Simulation summary

monoclinic HgSb2SeSCl2 in Cm, +1% isotropic strain within the (100) plane; hybrid DFT (HSE06); first-shell Hg bond distance (max.) 3.961 Å